DD-r2SCANH with spin-orbit coupling run on hexagonal LaF3 (lanthanum(III) fluoride) (P6_3/mmc, hexagonal) finished: excess of the least direct gap over the band gap by DD-r2SCANH = 0.15 eV
r²SCAN run on monoclinic CaCr2Se4 (P2/m, monoclinic) finished: hole mass in the heaviest direction = 2.28 mₑ, holes' distance to the next band at their edge = 0.15 eV, electrons' least distance to the next band, among the states near their edge = 0.58 eV, holes' least distance to the next band, among the states near their edge = 0.08 eV
HSE06 run on orthorhombic InF (indium(I) fluoride) (Cmcm, orthorhombic) finished: theoretical least direct gap = 1.20 eV
anisotropic Eliashberg theory in PBEsol run on Ti6CO2 (P-31m) finished: superconducting temperature by anisotropic Eliashberg theory = 10.4 K
r2SCAN with independent particles and r2SCAN's gap run on orthorhombic ZnGeAsP (I2_12_12_1, orthorhombic) finished: electronic permittivity by independent particles = 12.16, spread of the onset of absorption between polarisations = 0.09 eV
r2SCAN+rVV10 run on orthorhombic LaRhH5 (Immm, orthorhombic) finished: spin polarisation of the current, negative for the minority spin = 0.0 %, root-mean-square Fermi velocity = 8.34 10⁵ m/s, lowest plasma frequency of any direction = 0.51 eV, resistivity times mean free path = 32.4 10⁻¹⁶ Ω m², resistivity times mean free path, along the best axis = 11.0 10⁻¹⁶ Ω m², highest plasma frequency = 6.10 eV
r2SCAN+rVV10 run on monoclinic GeNb2Te4 (P2_1/c, monoclinic) finished: formation energy = -0.5 eV/atom
r2SCAN, on the structure from r2SCAN run on triclinic NaSbBr2F2 (P-1, triclinic) finished: electronic permittivity in r2SCAN = 3.55
HSE06 run on monoclinic MgH3SCl3 (Pm, monoclinic) finished: formation energy = -0.9 eV/atom
r2SCAN+rVV10 run on Nb2Cd (Fmmm) finished: magnetic moment = 0.0 μB/atom
r²SCAN run on tetragonal LiI3 (P4_2/m, tetragonal) finished: volume = 45 Å³/atom
r²SCAN run on Rb5Na7Lu4F24 (P2) finished: theoretical band gap = 6.4 eV
r2SCAN with independent particles and optB86b-vdW's gap, at long wavelengths run on Tl2P2S6 (Immm) finished: long-wave birefringence by independent particles = 0.219, long-wave refractive index by independent particles = 2.67
r2SCAN+U run on hexagonal Li2CrO2F (P6_3/mmc, hexagonal) finished: formation energy = -2.6 eV/atom
r2SCAN+rVV10 run on Ta3SeI4Br3 (P3m1) finished: share of the heat-carrying phonons' scattering that is by four-phonon collisions at 300 K by the Boltzmann equation in r2SCAN = 4 %, lattice thermal conductivity in r2SCAN with dispersion forces at 300 K in the best direction = 4.3 W/(m K)
r2SCAN+rVV10, from the Fermi surface run on hexagonal Y2Zn6Ge3 (P-62m, hexagonal) finished: mean plasma frequency = 2.24 eV
r2SCAN+rVV10 run on orthorhombic Ba2SrI6 (Immm, orthorhombic) finished: static dielectric constant = 8
PBE run on tetragonal NaCuAs (P4/nmm, tetragonal) finished: theoretical band gap = 0.0 eV
HSE06 run on hexagonal GaAl11O17 (P6_3/mmc, hexagonal) finished: theoretical band gap = 5.6 eV
r2SCAN+rVV10, harmonic run on tetragonal K2UO4 (potassium monouranate) (I4/mmm, tetragonal), element: K finished: lowest optical phonon at Γ (negative if imaginary) by r2SCAN = 104 cm⁻¹, highest phonon at Γ without the LO shift by r2SCAN = 691 cm⁻¹, lowest phonon among the waves that double the cell (negative if imaginary) by r2SCAN = -21 cm⁻¹, most imaginary phonon (negative, or 0 if there is none) by r2SCAN = -21 cm⁻¹, top of the phonon spectrum by r2SCAN = 809 cm⁻¹
evGW0 from r2SCAN run on tetragonal MgF6 (I4/mmm, tetragonal) finished: least direct gap by evGW0 = 9.27 eV
r2SCAN+rVV10 run on orthorhombic La3Si2I2 (Immm, orthorhombic) finished: magnetic moment = 0.0 μB/atom
HSE06 run on triclinic K2PbO2 (potassium plumbite) (P-1, triclinic) finished: theoretical least direct gap = 2.73 eV
r2SCAN+rVV10 with independent particles and r2SCAN+rVV10's gap, at long wavelengths run on orthorhombic InOCl (indium oxide chloride) (Pmmn, orthorhombic), gap: own, wavelength: 2000, thickness: 500 finished: long-wave refractive index by independent particles = 1.92, long-wave birefringence by independent particles = 0.109